Crystal, Case, Theory, Remark, Initial-state Zn 1s core-level shift (CLS) from the mean Zn binding energy in the defect-free film [eV], Initial-state zinc 1s core-electron binding energy minus that of the same atom without the defect [eV]
amorphous gallium zinc oxide with an atomic Ga:Zn ratio of 1:2, "Zn atom (bonded to 4 O; 3.45 Å from the defect) at an O vacancy holding one H (charge +1; as H on metal; the missing O was bonded to 1 Ga and 3 Zn; nearest metals Ga at 1.8 Å, Zn at 2.3 Å, Zn at 2.4 Å, Zn at 2.5 Å and Zn at 3.6 Å)", r2SCAN meta-GGA, "not checked against measurements; a learned potential made the glass; without the cell's charged background, about 0.2 eV higher per unit of positive charge; with the core hole its sign may differ", 0.27, -0.03
amorphous In-Ga-Zn-O (In:Ga:Zn = 5:1:6), "Zn atom (neighbours O at 1.90, 1.94 and 1.99 Å; H at 1.81 Å; nearest metal Zn at 2.88 Å; 1.74 Å from the defect) at an O vacancy holding one H (charge +1; as H on metal; the missing O was bonded to 2 In and 2 Zn; nearest metals Zn at 1.7 Å, In at 2.0 Å, In at 2.6 Å, Zn at 2.8 Å and Zn at 3.0 Å)", r2SCAN meta-GGA, "not checked against measurements; a learned potential made the glass; without the cell's charged background, about 0.2 eV higher per unit of positive charge; with the core hole its sign may differ", 0.60, 0.65
amorphous indium zinc oxide with an atomic In:Zn ratio of 1:2, "Zn atom (bonded to 4 O; 3.86 Å from the defect) at interstitial H (charge -1; as H on metal; nearest metals Zn at 1.6 Å, In at 2.2 Å, Zn at 2.4 Å, Zn at 3.1 Å and In at 3.3 Å)", r2SCAN meta-GGA, "not checked against measurements; a learned potential made the glass; usually not the lowest form at this charge; without the cell's charged background, about 0.2 eV higher per unit of positive charge; with the core hole its sign may differ", 0.06, 0.00
low-density amorphous InGaZnO4 (4.75 g/cm³), "Zn atom (neighbours O at 1.86, 1.93 and 1.96 Å; nearest metal In at 2.98 Å; 3.28 Å from the defect) at interstitial H (charge +1; as a hydroxyl; nearest metals Ga at 2.4 Å, Zn at 2.6 Å, In at 2.7 Å, Ga at 3.2 Å and Zn at 3.3 Å)", r2SCAN meta-GGA, "not checked against measurements; a learned potential made the glass; includes a lasting rearrangement of the glass; without the cell's charged background, about 0.2 eV higher per unit of positive charge; with the core hole its sign may differ", 0.67, 1.17
amorphous In-Ga-Zn-O (In:Ga:Zn = 2:1:3), "Zn atom (bonded to 4 O; 3.56 Å from the defect) at an O vacancy holding one H (charge -1; as H on metal; the missing O was bonded to 2 In and 2 Zn; nearest metals In at 1.4 Å, In at 2.3 Å, Zn at 2.4 Å, Zn at 3.1 Å and Zn at 3.1 Å)", r2SCAN meta-GGA, "not checked against measurements; a learned potential made the glass; it may ionize in a larger cell; metals trap two of the electrons, and in HSE06 such forms are almost never as stable as charge +1; without the cell's charged background, about 0.2 eV higher per unit of positive charge; with the core hole its sign may differ", -0.23, -0.22
amorphous indium zinc oxide with an atomic In:Zn ratio of 1:5, "Zn atom (bonded to 4 O; 4.00 Å from the defect) at an O vacancy holding one H (charge +1; as H on metal; the missing O was bonded to 4 Zn; nearest metals Zn at 1.9 Å, Zn at 2.0 Å, Zn at 2.1 Å, Zn at 3.1 Å and Zn at 3.1 Å)", r2SCAN meta-GGA, "not checked against measurements; a learned potential made the glass; without the cell's charged background, about 0.2 eV higher per unit of positive charge; with the core hole its sign may differ", -0.03, 0.09
amorphous gallium zinc oxide with an atomic Ga:Zn ratio of 1:5, "Zn atom (with a share of the trapped electrons; neighbours O at 1.99, 2.00 and 2.12 Å; nearest metal Ga at 2.43 Å; 2.71 Å from the defect) at interstitial H (charge -1; as a hydroxyl; nearest metals Zn at 2.4 Å, Zn at 2.6 Å, Zn at 2.7 Å, Zn at 2.7 Å and Zn at 2.7 Å)", r2SCAN meta-GGA, "not checked against measurements; a learned potential made the glass; metals trap two of the electrons, and in HSE06 such forms are almost never as stable as charge +1; includes a lasting rearrangement of the glass; without the cell's charged background, about 0.2 eV higher per unit of positive charge; with the core hole its sign may differ", 0.49, 0.62
amorphous In-Ga-Zn oxide (In:Ga:Zn = 1:3:6), "Zn atom (bonded to 4 O; to 5 O without the defect; 2.08 Å from the defect) at an O vacancy (charge 0; the missing O was bonded to 1 In, 1 Ga and 2 Zn; nearest metals In at 1.6 Å, Ga at 1.9 Å, Zn at 2.1 Å, Zn at 2.1 Å and Zn at 3.5 Å)", r2SCAN meta-GGA, not checked against measurements; a learned potential made the glass; with the core hole its sign may differ, 0.26, 0.55
amorphous In-Ga-Zn-O (In:Ga:Zn = 2:1:1), "Zn atom (bonded to 5 O; 2.62 Å from the defect) at an O vacancy with one H 3.7 Å away (charge -1; as H on metal; the missing O was bonded to 1 In, 1 Ga and 1 Zn; the metals nearest to the vacant site are In at 2.2 Å, In at 2.6 Å, Ga at 3.3 Å, Zn at 3.6 Å and Ga at 3.8 Å)", r2SCAN meta-GGA, "not checked against measurements; a learned potential made the glass; it may ionize in a larger cell; metals trap two of the electrons, and in HSE06 such forms are almost never as stable as charge +1; includes a lasting rearrangement of the glass; without the cell's charged background, about 0.2 eV higher per unit of positive charge; with the core hole its sign may differ", -0.14, 0.15
amorphous In-Ga-Zn-O (In:Ga:Zn = 10:1:1), "Zn atom (bonded to 4 O; 3.92 Å from the defect) at an O vacancy with one H 2.5 Å away (charge -1; as H on metal; the missing O was bonded to 2 In and 1 Ga; the metals nearest to the vacant site are In at 1.4 Å, Ga at 1.6 Å, In at 2.2 Å, In at 3.2 Å and In at 3.5 Å)", r2SCAN meta-GGA, "not checked against measurements; a learned potential made the glass; metals trap two of the electrons, and in HSE06 such forms are almost never as stable as charge +1; without the cell's charged background, about 0.2 eV higher per unit of positive charge; with the core hole its sign may differ", -0.04, 0.03
amorphous indium zinc oxide with an atomic In:Zn ratio of 1:1, "Zn atom (bonded to 5 O; 3.96 Å from the defect) at interstitial H (charge -1; as H on metal; nearest metals Zn at 1.6 Å, Zn at 1.7 Å, In at 3.3 Å, Zn at 3.5 Å and In at 3.6 Å)", r2SCAN meta-GGA, "not checked against measurements; a learned potential made the glass; usually not the lowest form at this charge; without the cell's charged background, about 0.2 eV higher per unit of positive charge; with the core hole its sign may differ", -0.36, -0.04
amorphous indium zinc oxide with an atomic In:Zn ratio of 2:1, "Zn atom (neighbours O at 1.84, 1.88 and 1.92 Å; nearest metal Zn at 2.71 Å; 2.68 Å from the defect) at an O vacancy (charge +2; the missing O was bonded to 1 In and 3 Zn; nearest metals Zn at 1.8 Å, Zn at 2.0 Å, In at 2.7 Å, Zn at 2.7 Å and In at 3.3 Å)", r2SCAN meta-GGA, "not checked against measurements; a learned potential made the glass; without the cell's charged background, about 0.2 eV higher per unit of positive charge; with the core hole its sign may differ", 0.74, 0.66